DFT results

At the r2SCAN level, ZrTiCu2Si4 (space group P4mm) shows a density of electronic states g(E) within roughly 0.2 eV on either side of the Fermi level of 0.423 states/eV per atom.
At the rMS-RPBEl level, NaCl-type gallium monotelluride shows a density of electronic states g(E) within roughly 0.2 eV on either side of the Fermi level of 0.392 states/eV per atom and an average electron speed at the Fermi level of 11.71 10⁵ m/s.
According to rMS-RPBEl, RuCo3Ni2 (space group P3m1) has a density of electronic states g(E) within roughly 0.2 eV on either side of the Fermi level of 1.040 states/eV per atom, a spin polarisation near the Fermi level of -40.49 % and a highest spin moment of any atom of 1.872 Bohr magnetons.
At the HISS level, AuNi2Zn3 (space group P4/mmm, tetragonal) (in the Ni2AuCu3 lattice) (remark: doubtful) shows a density of electronic states g(E) within roughly 0.2 eV on either side of the Fermi level of 0.256 states/eV per atom.
At the r2SCAN+D3(BJ)+SOC level, Ag2La2O5 (space group C2/m, monoclinic) shows a density of electronic states g(E) within roughly 0.2 eV on either side of the Fermi level of 0.265 states/eV per atom.
At the mTASK level, Ga (elemental gallium) (space group Cmcm, orthorhombic) (pressure: 12 GPa) shows a density of electronic states g(E) within roughly 0.2 eV on either side of the Fermi level of 0.275 states/eV per atom.
At the r2SCAN level, N2TaTiZr2 (space group Amm2, orthorhombic) shows a density of electronic states g(E) within roughly 0.2 eV on either side of the Fermi level of 0.427 states/eV per atom, an unscreened plasma energy averaged over polarisation directions of 3.627 eV and a product of resistivity and electron mean free path, averaged over directions of 16.51 10⁻¹⁶ Ω m².
According to HISS+SOC, WMoRu5Rh (space group Amm2) has a density of electronic states g(E) within roughly 0.2 eV on either side of the Fermi level of 0.521 states/eV per atom.
At the AM05 level, ScAgCuIn (space group F-43m) shows a density of electronic states g(E) within roughly 0.2 eV on either side of the Fermi level of 0.376 states/eV per atom and an average electron speed at the Fermi level of 5.970 10⁵ m/s.
At the PBEsol level, Ag3Zn (space group I4/mmm) shows a density of electronic states g(E) within roughly 0.2 eV on either side of the Fermi level of 0.272 states/eV per atom and an average electron speed at the Fermi level of 13.28 10⁵ m/s.
According to rev-vdW-DF2, NbZr3C4 (space group Pmmm) has a density of electronic states g(E) within roughly 0.2 eV on either side of the Fermi level of 0.244 states/eV per atom.
According to PBEsol, GeMgNi (space group P4/nmm, tetragonal) (in the NiAlGe lattice) has a density of electronic states g(E) within roughly 0.2 eV on either side of the Fermi level of 0.498 states/eV per atom, an unscreened plasma energy averaged over polarisation directions of 6.055 eV, a Drude plasma frequency for light polarized in the basal plane of 6.507 eV, a ħω_p,c of 5.029 eV, a product of resistivity and electron mean free path, averaged over directions of 8.791 10⁻¹⁶ Ω m² and an ab-plane ρ × λ of 7.642 10⁻¹⁶ Ω m².
At the AM05 level, SrCuZn2In (space group Imm2) (on the lattice of SrAgZn2In) shows a density of electronic states g(E) within roughly 0.2 eV on either side of the Fermi level of 0.546 states/eV per atom.
At the HSE12s level, As4CsRbV2 (space group F-43m, cubic) shows a density of electronic states g(E) within roughly 0.2 eV on either side of the Fermi level of 0.452 states/eV per atom.
According to PBEsol, TiCo2In (space group Fm-3m) (on the lattice of HfCo2In) has a density of electronic states g(E) within roughly 0.2 eV on either side of the Fermi level of 0.470 states/eV per atom, an average electron speed at the Fermi level of 3.423 10⁵ m/s, a spin polarisation near the Fermi level of 68.37 % and a highest spin moment of any atom of 0.712 Bohr magnetons.
According to LAK, CdCuMgPbTe4 (space group P2/m, monoclinic) has a density of electronic states g(E) within roughly 0.2 eV on either side of the Fermi level of 0.445 states/eV per atom.
At the r2SCAN level, C4PtSi4Sn (space group P3m1, trigonal) (+0.5% equibiaxial strain in (11-20)) shows a density of electronic states g(E) within roughly 0.2 eV on either side of the Fermi level of 0.134 states/eV per atom, an E_strained − E_unstrained of 0.769 meV per atom and a ⟨σ∥⟩ (tension positive) of 2.019 GPa.
At the AM05 level, CaCdGa3 (space group I-4m2) shows a density of electronic states g(E) within roughly 0.2 eV on either side of the Fermi level of 0.209 states/eV per atom.
According to PBEsol, Ti2Au2CuZnAl2 (space group P-4m2) (on the lattice of Sc2Au2CuZnAl2) has a density of electronic states g(E) within roughly 0.2 eV on either side of the Fermi level of 0.704 states/eV per atom.
At the PBEsol+SOC level, GdIr3Pt2 (space group P6/mmm, hexagonal) shows a density of electronic states g(E) within roughly 0.2 eV on either side of the Fermi level of 0.850 states/eV per atom, a highest spin moment of any atom of 6.731 Bohr magnetons and a largest single-atom μ_orb (magnitude) of 0.061 Bohr magnetons.
At the LDA level, YZrTe (space group P4/nmm) shows a density of electronic states g(E) within roughly 0.2 eV on either side of the Fermi level of 0.545 states/eV per atom.
At the LDA level, CuAl2-type NiTa2 (+2% equibiaxial strain in (100)) shows a density of electronic states g(E) within roughly 0.2 eV on either side of the Fermi level of 1.021 states/eV per atom.
According to r2SCAN, L21 AlCo2Mn (-0.8% equibiaxial strain in (001)) has a density of electronic states g(E) within roughly 0.2 eV on either side of the Fermi level of 0.556 states/eV per atom, an average electron speed at the Fermi level of 1.874 10⁵ m/s, a spin polarisation near the Fermi level of 34.24 %, a highest spin moment of any atom of 2.902 Bohr magnetons, an E_strained − E_unstrained of 1.194 meV per atom and a ⟨σ∥⟩ (tension positive) of -2.213 GPa.
At the OFR2 level, AlGa2N2P (space group Imm2, orthorhombic) shows a density of electronic states g(E) within roughly 0.2 eV on either side of the Fermi level of 0.043 states/eV per atom.